Simulation summary

Compound & Symmetry & Method & Second-order elastic constant C$_{44}$ [GPa] & VRH Poisson's ratio & v$_{L}$ (polycrystal) [km/s] & Transverse acoustic velocity v$_{T}$ in polycrystalline form [km/s] & Debye temperature (elastic) [K] \\
\hline
AuTi$_{4}$SiC$_{2}$ & P$\bar{6}$m2 & PBEsol & 89.29 & 0.272 & 6.581 & 3.685 & 518.6 \\